Simulation summary

Compound & Symmetry & Case & Theory & Result \\
\hline
rhombohedral TaBiBa$_{2}$O$_{6}$ & - & Re replacing Ta, 1-in-4 replacement & DFT-PBEsol & ΔE$_{sub}$ 5.6 eV \\
RuScK$_{2}$O$_{6}$ & Fm$\bar{3}$m & Ca replacing Sc, 1-in-4 replacement & OFR2 & average DOS within approximately ±0.4 eV of the Fermi level 0.390 states/eV per atom \\
Sn$_{6}$Ru$_{4}$Sc & I$\bar{4}$2m & - & DFT-r2SCAN & volume 21 Å³/atom \\
Sn$_{2}$CdPbSe$_{2}$S$_{2}$ & C2/m & - & PET-MAD-S 1.6 (machine-learned potential) & formation energy per atom -0.5 eV/atom \\